DFT results

Task: estimate the r2SCAN+U shifted to the HSE06 gap result for Na$_{4}$NiTeO$_{6}$ (P$\bar{1}$).
Answer: onset of direct absorption at 1 per μm 4.86 eV, theoretical onset above band gap 1.00 eV, onset of direct absorption at 10 per μm 5.40 eV, direct absorption at 589 nm 0.00 per μm and efficiency of an ideal solar cell 0.5 μm thick by direct absorption 0.0 %

Task: estimate the r2SCAN meta-GGA result for BaPdZn$_{2}$Ga (P4/mmm).
Answer: plasma frequency 3.84 eV, rms Fermi velocity 4.66 ×10⁵ m/s, resistivity times mean free path 17.8 ×10⁻¹⁶ Ω m², lowest plasma frequency 3.49 eV, highest plasma frequency 4.45 eV and resistivity times mean free path along best axis 13.6 ×10⁻¹⁶ Ω m²

Q: What does r2SCAN+rVV10 shifted to the HSE06 gap give for Ba$_{3}$Po$_{2}$Se (P$\bar{3}$m1)?
A: The theoretical onset above band gap is 0.44 eV, the onset of direct absorption at 10 per μm is 2.78 eV, the direct absorption at 589 nm is 0.00 per μm and the efficiency of an ideal solar cell 0.5 μm thick by direct absorption is 9.8 %.

Q: What does r2SCAN+rVV10 give for In$_{2}$GePo (I$\bar{4}$2d)?
A: The nearest neighbours (In–Ge) is 2.61 Å and the nearest neighbours (In–Po) is 3.00 Å.

Q: What does r2SCAN meta-GGA give for Ti$_{4}$CoCu (P4/mmm)?
A: The absorption of a small sphere in water (400 to 700 nm) is 14 μm²/μm³ and the absorption of a small sphere in water (700 to 1350 nm) is 4.0 μm²/μm³.

Q: What does r2SCAN meta-GGA give for Mg$_{3}$Pd$_{20}$Si$_{6}$ (Fm$\bar{3}$m)?
A: The colour CIELAB (L*) is 79, the colour CIELAB (a*) is 5, the colour CIELAB (b*) is 6 and the colour CIELAB (C*) is 8.

Task: estimate the HSE06 hybrid DFT result for C$_{20}$H$_{14}$N$_{2}$O$_{2}$ (P2$_{1}$/c).
Answer: theoretical band gap 2.23 eV

Q: What does r2SCAN meta-GGA give for Hf3TaAl2C2 (P3m1) (remark: metallic, and in good metals electrons carry most of the heat)?
A: The electronic thermal conductivity by Wiedemann Franz at 300 K is 30 W/(m K), the bulk over shear modulus is 1.33, the longitudinal sound speed is 5.53 km/s, the transverse sound speed is 3.39 km/s, the mean sound speed is 3.74 km/s, the Debye temperature is 443 K and the minimum lattice thermal conductivity is 1.1 W/(m K).